- Pt$_2$GeSi [Pmc2$_1$], (010) slab, 6.0 Å thick film: rev-vdW-DF2 density of states N(E) averaged over approximately E$_F$ ± 0.2 eV 0.588 states/eV per atom
- BiNbCl [P3m1]: rev-vdW-DF2 density of states N(E) averaged over approximately E$_F$ ± 0.2 eV 0.598 states/eV per atom, mean Fermi speed 4.109 10⁵ m/s
- TiRuO4 [P-421m], (100) surface, 7.0 Å film: r²SCAN density of states N(E) averaged over approximately E$_F$ ± 0.2 eV 0.711 states/eV per atom
- FeLiP [P4/nmm], (100) slab, 5.5 Å thick film: GGA-PBEsol (remark: doubtful) density of states N(E) averaged over approximately E$_F$ ± 0.2 eV 0.941 states/eV per atom
- CrB-type CaSi [Cmcm], (001) surface, 11.7 Å film: WC (remark: doubtful) density of states N(E) averaged over approximately E$_F$ ± 0.2 eV 0.235 states/eV per atom
- D022-Ga$_3$Ti, (100) slab, 7.5 Å thick film: DFT-LDA density of states N(E) averaged over approximately E$_F$ ± 0.2 eV 0.727 states/eV per atom
- Cu$_2$NI [C2]: GGA-PBEsol density of states N(E) averaged over approximately E$_F$ ± 0.2 eV 0.689 states/eV per atom, mean Fermi speed 3.388 10⁵ m/s
- C54 TiSi$_2$, (001) slab, 10.7 Å thick film: GGA-PBEsol density of states N(E) averaged over approximately E$_F$ ± 0.2 eV 0.603 states/eV per atom
- RuWN2 [P3m1], (11-20) surface, 8.5 Å film: GGA-PBE density of states N(E) averaged over approximately E$_F$ ± 0.2 eV 0.519 states/eV per atom
- Zn$_2$Ag$_2$LaNa [Cm], (010) slab, 7.0 Å thick film: GGA-PBE density of states N(E) averaged over approximately E$_F$ ± 0.2 eV 0.584 states/eV per atom
- Al$_4$CuPt [I422], (100) slab, 12.3 Å thick film: GGA-PBE density of states N(E) averaged over approximately E$_F$ ± 0.2 eV 0.429 states/eV per atom
- SnGe [P-6m2], (0001) slab, 14.1 Å film with H-terminated surfaces: WC density of states N(E) averaged over approximately E$_F$ ± 0.2 eV 0.024 states/eV per atom